Computed values

AgF10Sr4 (R-3m, No. 166) was studied in r2SCAN meta-GGA, where its site moments (Ag) equals 0.61 μB.
Within r2SCAN meta-GGA, HfTi5Ru4 (P4/mmm) is found to have a colour CIELAB (L*) of 80, a colour CIELAB (a*) of 1, a colour CIELAB (b*) of -2 and a colour CIELAB (C*) of 2.
Within r2SCAN meta-GGA, Au5Ca2Si (I4mm, No. 107) is found to have a states at the Fermi level of 0.28 per eV per atom.
Within r2SCAN meta-GGA, B2Rh5SnZn2 (P4/mbm, No. 127) is found to have an electrons per atom (filled shells, Sn 5p) of 2.7, a band centre from the Fermi level (filled shells, Sn 5p) of -4.54 eV, an electrons per atom (filled shells, B 2p) of 2.4 and a band centre from the Fermi level (filled shells, B 2p) of -4.94 eV.
Within r2SCAN meta-GGA, B10La2Ni (Pbam, No. 55) is found to have a mean interband ε2 from 800 to 2500 nm of 20.
As2MnO8Ra (C2/m, No. 12) was studied in r2SCAN+U, where its distance to the next valence band of its spin equals 0.10 eV.
Within r2SCAN meta-GGA, Ag2YZn4 (I4/mmm, No. 139) is found to have a reflectance (450 nm) of 55 %, a reflectance (550 nm) of 56 %, a reflectance (633 nm) of 57 % and a reflectance (650 nm) of 58 %.
Within r2SCAN+rVV10, Cl8NpRbTl2 (P2/m, No. 10) is found to have a spin polarisation of current of 99 %.
C15 LaOs2 (Fd-3m) was studied in r2SCAN meta-GGA (remark: elastically unstable), where its density equals 15 g/cm³.
Within r2SCAN+U, Am3Mn2O14Sb3 (R-3m, No. 166) is found to have a nearest neighbours (Sb–O) of 1.95 Å, a nearest neighbours (Mn–O) of 2.04 Å and a nearest neighbours (Am–O) of 2.34 Å.
Ge4NiSr2Zn3 (P-4m2, No. 115) was studied in r2SCAN meta-GGA, where its interband ε2 (0.5 eV) equals 74, its interband ε2 (0.75 eV) equals 45, its interband ε2 (1 eV) equals 31, its interband ε2 (1.25 eV) equals 16, its interband ε2 (1.5 eV) equals 9.8 and its interband ε2 (2 eV) equals 11.
Within r2SCAN+rVV10 shifted to the HSE06 gap, CdCeRbTe3 (Cmcm, No. 63) is found to have a computed onset above band gap of 0.84 eV, an onset of direct absorption at 10 per μm of 3.74 eV, a direct absorption at 589 nm of 0.00 per μm and an efficiency of an ideal solar cell 0.5 μm thick by direct absorption of 3.1 %.